Calculated properties

- antiparallel bilayer of CdI2-type ZnBr2 on ZrS2 sliding from AbC AcB to AbC BaC stacking, bottom-up stacking notation, uppercase anions, strained into a commensurate 1×1 cell: rev-vdW-DF2 (remark: not checked against measurements; sensitive to the choice of valence shells) interlayer binding energy (in AbC AcB stacking) 16.08 meV/Å², sliding barrier (out of AbC AcB stacking) 17.39 meV per unit cell, sliding barrier per area (out of AbC AcB stacking) 1.474 meV/Å², sliding barrier (out of AbC BaC stacking) 6.23 meV per unit cell, peak interlayer shear stress (out of AbC AcB stacking) 309 MPa
- zinc-blende SiGe, Pd substitutional on Si, an ordered alloy, charge +1, spin 1/2, about C3v symmetry, nucleus: Ge with 4 Si at 2.40 to 2.41 Å, 7.96 Å from the atom with the most spin, mean of 3 alike: hybrid DFT (HSE06) (remark: sensitive to the k-mesh; the isotropic part lacks core polarization) principal ⁷³Ge hyperfine value (smallest in size) -2.13 MHz, principal ⁷³Ge hyperfine value (middle in size) -2.24 MHz, principal ⁷³Ge hyperfine value (largest in size) -4.44 MHz
- amorphous In-Ga oxide (In:Ga = 1:5), O atom (bonded to 1 In and 2 Ga at 1.83 to 2.14 Å), defect-free, quenched sample 4: DFT (r2SCAN) (remark: such values missed their lab check; a learned potential made the glass) quadrupole coupling C_Q of ¹⁷O 3.95 MHz, field-gradient asymmetry η 0.68
- amorphous In-Ga-Zn oxide (In:Ga:Zn = 2:1:3), O atom (bonded to 4 Zn; 3.06 Å from the defect) at an O vacancy holding one H (charge +1; as H on metal; the missing O was bonded to 1 Ga and 3 Zn; nearest metals Zn at 1.8 Å, Zn at 2.0 Å, Zn at 2.3 Å, Ga at 2.9 Å and Zn at 3.4 Å): DFT (r2SCAN) (remark: such values missed their lab check; a learned potential made the glass) quadrupole coupling C_Q of ¹⁷O -2.79 MHz, field-gradient asymmetry η 0.88
- anatase TiO$_{2}$(001) hydroxylated to 4.7 terminal OH groups/nm², surface O atom (bonded to H and Ti, and to Ti of the adsorbate; 0.3 Å above the adsorbate-free surface's top heavy atom) beside the adsorbed product of the step O-H* + TiI4 → O-TiI3* + HI, 0.78 nm⁻² coverage: r2SCAN on r2SCAN+rVV10 geometries (remark: the real surface's full reconstruction is left out; the product may have lower forms) Bader charge of O (ground state) -1.26 e, Bader charge of O (with the core hole, counting its charge) -0.82 e
- Hf1 O4 Zr1 (space group #7), Cr substitutional on Hf, polar orthorhombic phase, Hf and Zr in alternate (001) planes, charge -2, spin 2, about C1 symmetry, nucleus: Cr with 5 O at 2.05 to 2.28 Å, part of the defect and with the most spin: hybrid DFT (HSE06) (remark: transition-metal guests' couplings missed their lab check; the orbital term is left out, and may be large) isotropic ⁵³Cr hyperfine coupling a 26.0 MHz, axial ⁵³Cr hyperfine coupling b (A∥ = a + 2b) -6.17 MHz
- Al1 In1 P2 (space group #115), Ge substitutional on P: r2SCAN with HSE06 band edges (remark: this method missed its lab check on levels) zero phonon line (electron capture at charge 0) 1.54 eV, relaxation energy (electron capture at charge 0) 0.25 eV, mean phonon energy (electron capture at charge 0) 30 meV, lower bound on the Huang Rhys factor (electron capture at charge 0) 8.5, classical barrier to nonradiative capture (electron capture at charge 0) 1.66 eV, emission width at 300 K (electron capture at charge 0) 0.28 eV
- bare Cu(111) slab, surface Cu atom (bonded to 9 Cu, and to I of the adsorbate; level with the adsorbate-free surface's top heavy atom; one of 3 alike) beside intact adsorbed CF3I, 1.14 nm⁻² coverage: r2SCAN on r2SCAN+rVV10 geometries Bader charge of Cu (ground state) 0.03 e, Bader charge of Cu (with the core hole, counting its charge) 0.54 e, range of the initial-state Cu 2p3/2 shifts over the like atoms (highest less lowest) 0.09 eV
- amorphous Ga-Zn mixed oxide with a molar Ga-to-Zn ratio of 1:5, O atom (bonded to 1 Ga and 3 Zn; 3.56 Å from the defect) at an O vacancy holding one H (charge -1; as H on metal; the missing O was bonded to 2 Ga and 1 Zn; nearest metals Ga at 1.4 Å, Ga at 1.6 Å, Zn at 1.7 Å, Zn at 3.2 Å and Zn at 3.3 Å): LAK on r2SCAN geometries (remark: such values missed their lab check; a learned potential made the glass; it may ionize in a larger cell; metals trap two of the electrons, and in HSE06 such forms are almost never as stable as charge +1) quadrupole coupling C_Q of ¹⁷O 3.77 MHz
- V_O–H complex near the m-HfO$_{2}$(001)/a-SiO$_{2}$ interface, in the amorphous SiO$_{2}$, 0.6 Å away from interface 1: DFT (r2SCAN) (remark: one site in one model; its rebonding leaves an atom further out short of a bond; the same calculation in HSE06 missed its lab check) transition level above valence band of monoclinic HfO2 (+1/-1) 4.02 eV
- hydrogen-terminated diamond(111), with every top C atom carrying one hydrogen atom, reaction C-H* + ZnEt2 → C-ZnEt* + C2H6 (ligand exchange on a hydrogen-ended surface), surface supercell of 0.88 nm²: ωB97M-V//r2SCAN+rVV10 (remark: not checked against measurements) activation barrier (from the adsorbed state) 2.94 eV, transition-state energy (relative to the separated reactants) 2.38 eV, reverse barrier (from the adsorbed products) 2.89 eV, overall barrier (largest rise from any state to a later one, desorption included) 2.94 eV
- the gas-phase oxidative addition NbCp(CO)3 + CH3CH2I → Nb(C2H5)CpI(CO)3: ωB97X-D3(BJ) Hirshfeld charge on the Nb in the product 0.39 e
- RuAl(110) with 1.0 F per square nanometre adsorbed on its terrace, etch step *RuF + *F → RuF2(g) (the Ru is an adatom, and takes F from the terrace), cell area 1.00 nm²: r2SCAN+rVV10 (remark: not checked against measurements; r2SCAN+rVV10's magnetism here may be an artefact) reaction energy (to the adsorbed product in its lowest form found) 0.10 eV
- InGaZnO4 (space group P2/m), N on O's site next to Zn on Ga's site, with its cations ordered, on the O site with 1 Ga + 3 In neighbours at a mean 2.15 Å, net spin 1 μB at charge +3 and 2 μB at charge +2, in a metastable form at charge +2: HSE06 + one-dimensional multiphonon theory (remark: it has rearranged away from the named sites; an unsure charge correction; from an extrapolated curve; near or past the s-wave limit, so it only shows fast capture; such values missed their lab check badly, and real capture can be far faster) direct multiphonon capture cross-section at 450 K (electron capture at charge +3) 1.4e-13 cm²
- Nb at the Cu(111)/TiN(111) coincidence interface with Ti-terminated TiN, on the most open Cu position, 1 solute per 0.66 nm², 4:3 surface-cell ratio, 30° in-plane rotation, TiN under -2.4% and -2.4% strain: DFT (r2SCAN) (remark: not checked against measurements; an idealized interface, with no sites tried inside the TiN) segregation energy from a substitutional site in bulk Cu (negative if bound) -0.63 eV
- gas-phase dissociative electron attachment e⁻ + P(SMe)3 → P(SMe)2 + SMe⁻: ωB97M-V//ωB97X-D3(BJ) (remark: not checked against measurements) thermochemical threshold energy at 0 K 0.83 eV
- θ-Al2O3 (space group C2/m), Mg on Al's site next to N on O's site, charge +1, spin 1/2, on the O site with 3 Al at a mean 1.83 Å and the Al site with 6 O at a mean 1.93 Å, about C1 symmetry, nucleus: Al with 3 O at 1.72 to 1.76 Å and 1 N at 1.91 Å, 1.91 Å from the atom with the most spin: hybrid DFT (HSE06) (remark: the isotropic part lacks core polarization) isotropic ²⁷Al hyperfine coupling a -24.7 MHz, axial ²⁷Al hyperfine coupling b (A∥ = a + 2b) 1.38 MHz
- amorphous In-Zn mixed oxide with a molar In-to-Zn ratio of 5:1, O atom (bonded to 2 In and 2 Zn; 3.63 Å from the defect) at interstitial H (charge +1; as a hydroxyl; nearest metals In at 2.6 Å, In at 2.7 Å, In at 2.8 Å, In at 2.9 Å and In at 3.1 Å): HSE06 on r2SCAN geometries (remark: such values missed their lab check; a learned potential made the glass) quadrupole coupling C_Q of ¹⁷O 2.24 MHz
- tetragonal (P42/nmc) Hf0.5Zr0.5O2 with Tm on 12.5% of the cation sites and compensating vacancies on 3.12% of the O sites, stress-free, one quasi-random Hf14Zr14Tm4O62 cell: hybrid DFT (HSE06) (remark: not checked against measurements; the tetragonal cell is distorted, and is tetragonal only on average) mean optical permittivity 4.48
- amorphous InGaZnO_x (In/Ga/Zn molar ratio 1/3/6), O atom (bonded to 1 In, 1 Ga and 2 Zn; 2.80 Å from the defect) at interstitial H (charge +1; as a hydroxyl; nearest metals Ga at 2.4 Å, Ga at 2.5 Å, Zn at 2.6 Å, Zn at 2.7 Å and Ga at 2.9 Å): DFT (r2SCAN) (remark: not checked against measurements; a learned potential made the glass; without the cell's charged background, about 0.2 eV higher per unit of positive charge; with the core hole its sign may differ) initial-state O 1s binding-energy shift (relative to its element's mean in the defect-free film) 0.45 eV, initial-state O 1s binding-energy shift (relative to the same atom without the defect) 0.65 eV
- 4H-SiC, Ga substitutional on Si adjacent to a Be substitutional on Si, 4H polytype, charge 0, spin 1/2, on the hexagonal site of Si and the hexagonal site of Si, about C1 symmetry, nucleus: Be with 3 C at 1.78 to 1.89 Å, part of the defect, 1.89 Å from the atom with the most spin: DD-PBE0 on HSE06 geometries (remark: not fully relaxed; probably depends on the cell's size) isotropic ⁹Be hyperfine coupling a 0.90 MHz, axial ⁹Be hyperfine coupling b (A∥ = a + 2b) -0.83 MHz, quadrupole coupling eQVzz/h of ⁹Be 1.27 MHz, net spin on the atom (in its Voronoi cell) 0.027 electrons
- amorphous InGaZnO_x (In/Ga/Zn molar ratio 4/1/1), Zn atom (with a share of the trapped electrons; neighbours O at 1.93, 1.94 and 2.15 Å; nearest metal In at 2.64 Å; 1.76 Å from the defect) at an O vacancy with one H 3.6 Å away (charge -1; as H on metal; the missing O was bonded to 2 In, 1 Ga and 1 Zn; the metals nearest to the vacant site are Zn at 1.8 Å, In at 1.8 Å, Zn at 2.5 Å, In at 2.7 Å and In at 3.5 Å): LAK ΔSCF on r2SCAN geometries (remark: not checked against measurements; a learned potential made the glass; it may ionize in a larger cell; metals trap two of the electrons, and in HSE06 such forms are almost never as stable as charge +1; without the cell's charged background, about 0.2 eV higher per unit of positive charge) core-level Zn 2p binding-energy shift (relative to its element's mean in the defect-free film) -0.29 eV
- dissociation of adsorbed Ru(chd) into adsorbed Ru and adsorbed chd on Ru(10-11), chd: 1,3-cyclohexadiene: harmonic transition-state theory on RPBE//rev-vdW-DF2 (remark: an adsorbate's ring lies on the surface, and has nearly left its metal; DFT didn't follow the whole path) log10 of the forward rate constant in s⁻¹ (200 °C) -0.3, log10 of the forward rate constant in s⁻¹ (300 °C) 2.0, log10 of the forward rate constant in s⁻¹ (400 °C) 3.6
- bare bixbyite-type In$_{2}$O$_{3}$(111), ligand transfer O* + MoF6 → O-MoF5* + F*, which hands F to a top In atom (originally bonded to 5 O), cell area 1.78 nm²: transition-state theory on HSE06-D3(BJ)//r2SCAN+rVV10 (remark: not checked against measurements; a higher saddle may lie on the way; the ligand ends on another atom) log10 of the rate constant of crossing the barrier in s⁻¹ (from the adsorbed state, 150 °C) 11.1, log10 of the rate constant of crossing the barrier in s⁻¹ (from the adsorbed state, 250 °C) 11.6, log10 of the rate constant of crossing the barrier in s⁻¹ (from the adsorbed state, 350 °C) 11.9